DFT results

Q: What does r2SCAN give for HfZr3O8 (space group Amm2) (-2% biaxial strain in the (001) plane)?
A: The first-shell Zr bond distance (max.) is 2.057 angstrom and the lattice strain Δd/d0 of the (001) planes is 0.958 %.

Q: What does PBE give for ordered Hf0.5Zr0.5O2 (space group Pc) (biaxially strained by +0.75% in the (010) plane)?
A: The first-shell Zr bond distance (max.) is 2.306 angstrom and the lattice strain Δd/d0 of the (010) planes is -0.500 %.